r²SCAN with a full core hole predicts that an O atom (neighbours In at 2.12 Å (which has 5 O), In at 2.19 Å (5 O), In at 2.38 Å (5 O)) in amorphous InGaZnO4 of low density (4.75 g/cm³) (defect-free, quenched sample 3, 1 eV broadening, energy scale calibrated to ZnO's measured peak) (remark: such values missed their lab check; a learned potential made the glass) has a X-ray absorption onset E_onset at the O K edge (0.25 Mb criterion) of 530.76 eV, a normalized first moment of the O K-edge XAS spectrum over 528–548 eV of 537.61 eV, a photon energy of the 1st of 2 absorption maxima at the oxygen K edge of 532.6 eV and an energy of the 2nd of 2 maxima in the oxygen K-edge X-ray absorption spectrum of 537.1 eV.
r²SCAN with half a core hole predicts that an O atom (neighbours Zn at 1.92 Å (which has 4 O), Zn at 1.99 Å (4 O), Zn at 2.13 Å (5 O), In at 2.18 Å (6 O)) in In-Ga-Zn oxide (amorphous, 5:1:6 metal atomic ratio) (defect-free, quenched sample 2, 1 eV broadening, energy scale calibrated to ZnO's measured peak) (remark: such values missed their lab check; a learned potential made the glass) has a X-ray absorption onset E_onset at the O K edge (0.25 Mb criterion) of 531.64 eV, a normalized first moment of the O K-edge XAS spectrum over 528–548 eV of 538.73 eV, a photon energy of the 1st of 3 absorption maxima at the oxygen K edge of 534.1 eV, an energy of the 2nd of 3 maxima in the oxygen K-edge X-ray absorption spectrum of 537.3 eV and an O K-edge absorption peak energy (3rd of 3 peaks) of 540.0 eV.
r²SCAN with half a core hole gives an O atom (neighbours Ga at 1.85 Å (which has 4 O), In at 2.15 Å (6 O), In at 2.18 Å (6 O); 3.21 Å from the defect) at an O vacancy (charge 0; the missing O was bonded to 2 In and 1 Ga; nearest metals Ga at 1.6 Å, In at 1.9 Å, In at 2.6 Å, In at 3.5 Å and In at 3.7 Å) in In-Ga-Zn oxide (amorphous, 3:1:1 metal atomic ratio) (1 eV broadening, energy scale calibrated to ZnO's measured peak) (remark: such values missed their lab check; a learned potential made the glass; it may ionize in a larger cell) a X-ray absorption onset E_onset at the O K edge (0.25 Mb criterion) of 531.75 eV, a normalized first moment of the O K-edge XAS spectrum over 528–548 eV of 538.45 eV, a photon energy of the 1st of 2 absorption maxima at the oxygen K edge of 534.3 eV and an energy of the 2nd of 2 maxima in the oxygen K-edge X-ray absorption spectrum of 539.2 eV.
r²SCAN with half a core hole predicts that an O atom (neighbours Zn at 1.95 Å (which has 4 O), Zn at 2.09 Å (4 O), Zn at 2.12 Å (5 O), In at 2.13 Å (5 O)) in amorphous In-Ga-Zn oxide (In:Ga:Zn = 1:1:4) (defect-free, quenched sample 1, 1 eV broadening, energy scale calibrated to ZnO's measured peak) (remark: such values missed their lab check; a learned potential made the glass) has a X-ray absorption onset E_onset at the O K edge (0.25 Mb criterion) of 531.30 eV, a normalized first moment of the O K-edge XAS spectrum over 528–548 eV of 538.43 eV and a position of the only O K-edge absorption peak of 537.0 eV.
r²SCAN with a full core hole gives an O atom (neighbours In at 2.16 Å (which has 6 O), In at 2.17 Å (6 O), In at 2.25 Å (5 O), In at 2.45 Å (6 O)) in In-Ga-Zn oxide (amorphous, 4:1:1 metal atomic ratio) (defect-free, quenched sample 3, 1 eV broadening, energy scale calibrated to ZnO's measured peak) (remark: such values missed their lab check; a learned potential made the glass) a X-ray absorption onset E_onset at the O K edge (0.25 Mb criterion) of 531.28 eV, a normalized first moment of the O K-edge XAS spectrum over 528–548 eV of 538.02 eV, a photon energy of the 1st of 3 absorption maxima at the oxygen K edge of 533.0 eV, an energy of the 2nd of 3 maxima in the oxygen K-edge X-ray absorption spectrum of 538.3 eV and an O K-edge absorption peak energy (3rd of 3 peaks) of 544.8 eV.
LAK with a full core hole on r²SCAN geometries gives an O atom (of a hydroxyl; neighbours Ga at 1.91 Å (which has 5 O), Zn at 2.08 Å (5 O); H at 0.971 Å; 0.97 Å from the defect) at interstitial H (charge +1; as a hydroxyl; nearest metals Ga at 2.4 Å, Zn at 2.5 Å, Ga at 2.5 Å, Ga at 2.8 Å and In at 2.9 Å) in In-Ga-Zn oxide (amorphous, 2:2:1 metal atomic ratio) (1 eV broadening, energy scale calibrated to ZnO's measured peak) (remark: such values missed their lab check; a learned potential made the glass; includes a lasting rearrangement of the glass) a X-ray absorption onset E_onset at the O K edge (0.25 Mb criterion) of 533.94 eV, a normalized first moment of the O K-edge XAS spectrum over 528–548 eV of 539.80 eV, a photon energy of the 1st of 2 absorption maxima at the oxygen K edge of 536.1 eV and an energy of the 2nd of 2 maxima in the oxygen K-edge X-ray absorption spectrum of 543.1 eV.
r²SCAN with a full core hole predicts that an O atom (of a hydroxyl; neighbours In at 2.23 Å (which has 6 O), In at 2.32 Å (6 O), In at 2.33 Å (6 O); H at 0.970 Å; 0.97 Å from the defect) at interstitial H (charge +1; as a hydroxyl; nearest metals In at 2.5 Å, In at 2.6 Å, In at 2.7 Å, In at 2.8 Å and In at 3.0 Å) in am-In2O3 (1 eV broadening, energy scale calibrated to ZnO's measured peak) (remark: such values missed their lab check; a learned potential made the glass) has a X-ray absorption onset E_onset at the O K edge (0.25 Mb criterion) of 533.37 eV, a normalized first moment of the O K-edge XAS spectrum over 528–548 eV of 538.92 eV, a photon energy of the 1st of 3 absorption maxima at the oxygen K edge of 535.4 eV, an energy of the 2nd of 3 maxima in the oxygen K-edge X-ray absorption spectrum of 540.3 eV and an O K-edge absorption peak energy (3rd of 3 peaks) of 544.9 eV.
LAK with a full core hole on r²SCAN geometries gives an O atom (neighbours Ga at 1.83 Å (which has 4 O), Zn at 1.92 Å (4 O), In at 2.17 Å (5 O), In at 2.63 Å (6 O); 2.9 Å from the defect) at an O vacancy (charge +2; the missing O was bonded to 2 In and 1 Ga; nearest metals In at 2.3 Å, Ga at 2.4 Å, In at 2.4 Å, In at 2.7 Å and Ga at 3.5 Å) in In-Ga-Zn oxide (amorphous, 2:1:1 metal atomic ratio) (1 eV broadening, energy scale calibrated to ZnO's measured peak) (remark: such values missed their lab check; a learned potential made the glass; includes a lasting rearrangement of the glass) a X-ray absorption onset E_onset at the O K edge (0.25 Mb criterion) of 531.90 eV, a normalized first moment of the O K-edge XAS spectrum over 528–548 eV of 538.49 eV, a photon energy of the 1st of 3 absorption maxima at the oxygen K edge of 533.6 eV, an energy of the 2nd of 3 maxima in the oxygen K-edge X-ray absorption spectrum of 535.9 eV and an O K-edge absorption peak energy (3rd of 3 peaks) of 542.3 eV.
LAK with a full core hole on r²SCAN geometries gives an O atom (neighbours Ga at 1.81 Å (which has 5 O), Zn at 2.01 Å (4 O), In at 2.09 Å (6 O), In at 2.48 Å (6 O)) in In-Ga-Zn oxide (amorphous, 3:1:2 metal atomic ratio) (defect-free, quenched sample 2, 1 eV broadening, energy scale calibrated to ZnO's measured peak) (remark: such values missed their lab check; a learned potential made the glass) a X-ray absorption onset E_onset at the O K edge (0.25 Mb criterion) of 532.29 eV, a normalized first moment of the O K-edge XAS spectrum over 528–548 eV of 538.92 eV, a photon energy of the 1st of 4 absorption maxima at the oxygen K edge of 535.7 eV, an energy of the 2nd of 4 maxima in the oxygen K-edge X-ray absorption spectrum of 539.5 eV, an O K-edge absorption peak energy (3rd of 4 peaks) of 541.9 eV and an E_peak (O K-edge XAS, peak 4 of 4) of 544.8 eV.
LAK with a full core hole on r²SCAN geometries gives an O atom (of a hydroxyl; neighbours Ga at 1.96 Å (which has 4 O), Ga at 2.15 Å (6 O), Ga at 2.25 Å (5 O); H at 0.979 Å; 0.98 Å from the defect) at interstitial H (charge +1; as a hydroxyl; nearest metals Ga at 2.5 Å, Ga at 2.7 Å, Ga at 2.8 Å, Ga at 2.8 Å and Ga at 2.8 Å) in am-Ga2O3 (1 eV broadening, energy scale calibrated to ZnO's measured peak) (remark: such values missed their lab check; a learned potential made the glass) a X-ray absorption onset E_onset at the O K edge (0.25 Mb criterion) of 534.60 eV, a normalized first moment of the O K-edge XAS spectrum over 528–548 eV of 539.52 eV, a photon energy of the 1st of 3 absorption maxima at the oxygen K edge of 536.3 eV, an energy of the 2nd of 3 maxima in the oxygen K-edge X-ray absorption spectrum of 539.8 eV and an O K-edge absorption peak energy (3rd of 3 peaks) of 545.7 eV.
r²SCAN with a full core hole gives an O atom (neighbours Ga at 1.82 Å (which has 5 O), In at 2.04 Å (6 O), In at 2.13 Å (6 O)) in amorphous oxide of In and Ga in the atomic ratio 1:1 (defect-free, quenched sample 2, rearranged to a lower form, 1 eV broadening, energy scale calibrated to ZnO's measured peak) (remark: such values missed their lab check; a learned potential made the glass) a X-ray absorption onset E_onset at the O K edge (0.25 Mb criterion) of 532.14 eV, a normalized first moment of the O K-edge XAS spectrum over 528–548 eV of 538.52 eV, a photon energy of the 1st of 3 absorption maxima at the oxygen K edge of 534.6 eV, an energy of the 2nd of 3 maxima in the oxygen K-edge X-ray absorption spectrum of 538.3 eV and an O K-edge absorption peak energy (3rd of 3 peaks) of 544.1 eV.
LAK with a full core hole on r²SCAN geometries predicts that an O atom (neighbours Zn at 2.02 Å (which has 4 O), In at 2.06 Å (6 O), Zn at 2.07 Å (4 O), In at 2.14 Å (5 O)) in In-Ga-Zn oxide (amorphous, 4:2:3 metal atomic ratio) (defect-free, quenched sample 3, rearranged to a lower form, 1 eV broadening, energy scale calibrated to ZnO's measured peak) (remark: such values missed their lab check; a learned potential made the glass) has a X-ray absorption onset E_onset at the O K edge (0.25 Mb criterion) of 531.34 eV, a normalized first moment of the O K-edge XAS spectrum over 528–548 eV of 538.49 eV, a photon energy of the 1st of 4 absorption maxima at the oxygen K edge of 532.2 eV, an energy of the 2nd of 4 maxima in the oxygen K-edge X-ray absorption spectrum of 535.2 eV, an O K-edge absorption peak energy (3rd of 4 peaks) of 538.9 eV and an E_peak (O K-edge XAS, peak 4 of 4) of 543.5 eV.
LAK with a full core hole on r²SCAN geometries predicts that an O atom (neighbours Ga at 1.88 Å (which has 4 O), Zn at 2.02 Å (4 O), Zn at 2.03 Å (5 O), Zn at 2.05 Å (4 O)) in In-Ga-Zn oxide (amorphous, 1:3:6 metal atomic ratio) (defect-free, quenched sample 2, 1 eV broadening, energy scale calibrated to ZnO's measured peak) (remark: such values missed their lab check; a learned potential made the glass) has a X-ray absorption onset E_onset at the O K edge (0.25 Mb criterion) of 532.62 eV, a normalized first moment of the O K-edge XAS spectrum over 528–548 eV of 538.80 eV, a photon energy of the 1st of 3 absorption maxima at the oxygen K edge of 534.5 eV, an energy of the 2nd of 3 maxima in the oxygen K-edge X-ray absorption spectrum of 536.0 eV and an O K-edge absorption peak energy (3rd of 3 peaks) of 546.0 eV.
r²SCAN with a full core hole gives an O atom (neighbours Zn at 1.96 Å (which has 4 O), Zn at 2.06 Å (5 O), In at 2.11 Å (4 O), In at 2.17 Å (6 O)) in In-Ga-Zn oxide (amorphous, 2:1:2 metal atomic ratio) (defect-free, quenched sample 1, 1 eV broadening, energy scale calibrated to ZnO's measured peak) (remark: such values missed their lab check; a learned potential made the glass) a X-ray absorption onset E_onset at the O K edge (0.25 Mb criterion) of 532.15 eV, a normalized first moment of the O K-edge XAS spectrum over 528–548 eV of 538.09 eV, a photon energy of the 1st of 2 absorption maxima at the oxygen K edge of 535.1 eV and an energy of the 2nd of 2 maxima in the oxygen K-edge X-ray absorption spectrum of 540.1 eV.
r²SCAN with half a core hole gives an O atom (neighbours Ga at 1.83 Å (which has 5 O), In at 2.10 Å (5 O), In at 2.16 Å (4 O); 3.34 Å from the defect) at an O vacancy (charge 0; the missing O was bonded to 3 In and 1 Zn; nearest metals In at 1.7 Å, In at 1.8 Å, In at 2.7 Å, Zn at 2.7 Å and In at 3.6 Å) in In-Ga-Zn oxide (amorphous, 5:1:3 metal atomic ratio) (1 eV broadening, energy scale calibrated to ZnO's measured peak) (remark: such values missed their lab check; a learned potential made the glass) a X-ray absorption onset E_onset at the O K edge (0.25 Mb criterion) of 531.37 eV, a normalized first moment of the O K-edge XAS spectrum over 528–548 eV of 538.70 eV, a photon energy of the 1st of 3 absorption maxima at the oxygen K edge of 535.5 eV, an energy of the 2nd of 3 maxima in the oxygen K-edge X-ray absorption spectrum of 538.4 eV and an O K-edge absorption peak energy (3rd of 3 peaks) of 544.4 eV.
r²SCAN with a full core hole gives an O atom (neighbours Ga at 1.83 Å (which has 4 O), Ga at 1.89 Å (4 O), Zn at 2.01 Å (4 O)) in amorphous In-Ga-Zn oxide (In:Ga:Zn = 1:3:2) (defect-free, quenched sample 4, 1 eV broadening, energy scale calibrated to ZnO's measured peak) (remark: such values missed their lab check; a learned potential made the glass) a X-ray absorption onset E_onset at the O K edge (0.25 Mb criterion) of 532.64 eV, a normalized first moment of the O K-edge XAS spectrum over 528–548 eV of 538.62 eV, a photon energy of the 1st of 2 absorption maxima at the oxygen K edge of 534.6 eV and an energy of the 2nd of 2 maxima in the oxygen K-edge X-ray absorption spectrum of 536.7 eV.
r²SCAN with half a core hole predicts that an O atom (neighbours Ga at 1.86 Å (which has 4 O), In at 2.13 Å (5 O), In at 2.21 Å (5 O); 2.43 Å from the defect) at an O vacancy (charge +2; the missing O was bonded to 3 In and 1 Ga; nearest metals In at 2.2 Å, Ga at 2.3 Å, In at 2.3 Å, In at 2.8 Å and Ga at 3.1 Å) in amorphous oxide of In and Ga in the atomic ratio 3:1 (1 eV broadening, energy scale calibrated to ZnO's measured peak) (remark: such values missed their lab check; a learned potential made the glass) has a X-ray absorption onset E_onset at the O K edge (0.25 Mb criterion) of 531.56 eV, a normalized first moment of the O K-edge XAS spectrum over 528–548 eV of 538.42 eV, a photon energy of the 1st of 3 absorption maxima at the oxygen K edge of 534.8 eV, an energy of the 2nd of 3 maxima in the oxygen K-edge X-ray absorption spectrum of 537.3 eV and an O K-edge absorption peak energy (3rd of 3 peaks) of 538.6 eV.
r²SCAN with half a core hole gives an O atom (neighbours Ga at 1.88 Å (which has 4 O), In at 2.06 Å (5 O), In at 2.19 Å (6 O)) in In-Ga-Zn oxide (amorphous, 1:1:2 metal atomic ratio) (defect-free, quenched sample 2, 1 eV broadening, energy scale calibrated to ZnO's measured peak) (remark: such values missed their lab check; a learned potential made the glass) a X-ray absorption onset E_onset at the O K edge (0.25 Mb criterion) of 531.89 eV, a normalized first moment of the O K-edge XAS spectrum over 528–548 eV of 538.33 eV, a photon energy of the 1st of 2 absorption maxima at the oxygen K edge of 534.1 eV and an energy of the 2nd of 2 maxima in the oxygen K-edge X-ray absorption spectrum of 536.9 eV.
LAK with a full core hole on r²SCAN geometries predicts that the O atom (of those within 4 Å) whose 1s level changes most at an O vacancy (charge 0) in In-Ga-Zn oxide (amorphous, 1:2:1 metal atomic ratio) (remark: such values missed their lab check; a learned potential made the glass; some sites include a lasting rearrangement of the glass) has a ⟨E_onset⟩ of the O K edge (mean of 16 sites, σ_abs = 0.25 Mb, broadening 1 eV, aligned to exp. ZnO peak) of 531.87 eV, an oxygen K-edge X-ray absorption threshold, lowest of 16 sites, taken where the cross section reaches 0.25 Mb with 1 eV broadening and calibration against the measured peak of ZnO of 530.45 eV, a maximum O K-edge absorption onset over 16 sites (cross-section threshold 0.25 Mb, 1 eV broadening, calibrated to the measured ZnO peak) of 532.71 eV, a 1σ width of the distribution of O K-edge absorption onset energies over 16 sites of 0.63 eV, an O K-edge absorption onset averaged over the 4 sites bonded to 2 Ga and 1 Zn (0.25 Mb threshold, 1 eV broadening, calibrated to the measured ZnO peak) of 532.23 eV and a ⟨E_onset⟩ of the O K edge (mean of 4 sites coordinated to 1 In + 1 Ga + 1 Zn, σ_abs = 0.25 Mb, broadening 1 eV, aligned to exp. ZnO peak) of 531.65 eV.
r²SCAN with a full core hole gives an O atom (of a hydroxyl; neighbours Zn at 1.96 Å (which has 4 O), Zn at 2.10 Å (5 O), Zn at 2.13 Å (4 O); H at 0.981 Å; 0.98 Å from the defect) at interstitial H (charge +1; as a hydroxyl; nearest metals Zn at 2.5 Å, Zn at 2.5 Å, Zn at 2.6 Å, Zn at 2.6 Å and Zn at 2.6 Å) in amorphous oxide of In and Zn in the atomic ratio 1:3 (1 eV broadening, energy scale calibrated to ZnO's measured peak) (remark: such values missed their lab check; a learned potential made the glass; includes a lasting rearrangement of the glass) a X-ray absorption onset E_onset at the O K edge (0.25 Mb criterion) of 533.65 eV, a normalized first moment of the O K-edge XAS spectrum over 528–548 eV of 539.47 eV, a photon energy of the 1st of 2 absorption maxima at the oxygen K edge of 535.9 eV and an energy of the 2nd of 2 maxima in the oxygen K-edge X-ray absorption spectrum of 544.0 eV.